{"formula": "CaCdMg2Se4", "sg": "Cm", "case": "using the Mg2CdCaS4 cell parameters", "xc": "PW91", "harmonic mean of the directional hole effective masses [m0]": 0.538}
{"formula": "Al3ScZn2O8", "sg": "Cm", "case": "using the Zn2GaAl3O8 cell parameters", "xc": "GGA-PBEsol", "remark": "doubtful", "harmonic mean of the directional hole effective masses [m0]": 1.621}
{"formula": "Cs3BrI2", "sg": "C2/m", "case": "under an applied pressure of 6 GPa", "xc": "GGA-PBEsol", "remark": "doubtful", "harmonic mean of the directional hole effective masses [m0]": 0.694}
{"formula": "CuSc2Al3O8", "sg": "P1", "xc": "r²SCAN", "remark": "doubtful", "harmonic mean of the directional hole effective masses [m0]": 6.553}
{"formula": "TiHfO4", "sg": "Pmn2_1", "case": "under an applied pressure of 2 GPa", "xc": "GGA-PBE", "harmonic mean of the directional hole effective masses [m0]": 2.072}
{"formula": "K2TaBiO6", "sg": "Fm-3m", "xc": "GGA-PBEsol", "remark": "doubtful", "harmonic mean of the directional hole effective masses [m0]": 1.396}
{"formula": "SnCu3CdSiO8", "sg": "R3m", "case": "-2% biaxial strain parallel to (0001)", "xc": "GGA-PBEsol", "remark": "doubtful: the gap is so narrow that the bands may be inverted", "harmonic mean of the directional hole effective masses [m0]": 1.857}
{"formula": "Zn3HgTe4", "sg": "Cm", "xc": "GGA-PBE", "harmonic mean of the directional hole effective masses [m0]": 0.134}
{"formula": "Pb3BrI5", "sg": "P3m1", "xc": "rVV10", "harmonic mean of the directional hole effective masses [m0]": 0.818, "Hill-averaged shear modulus G_H [GPa]": 7.20, "Hill Young's modulus E_H [GPa]": 18.98, "elastic modulus C11 [GPa]": 27.50, "elastic modulus C12 [GPa]": 12.78}
{"formula": "3C-GaP", "case": "under uniaxial strain of -2% in the [110] direction", "xc": "PW91", "harmonic mean of the directional hole effective masses [m0]": 0.224, "measured": "unstrained GaP (F-43m): hole mass 0.67 m_e (300 K)"}
{"formula": "SnGeSeTe", "sg": "R3m", "xc": "LDA", "remark": "doubtful", "harmonic mean of the directional hole effective masses [m0]": 0.186}
{"formula": "WMoSe4", "sg": "P-6m2", "case": "-1.6% biaxial strain in the (0001) plane", "xc": "TASK", "harmonic mean of the directional hole effective masses [m0]": 0.891}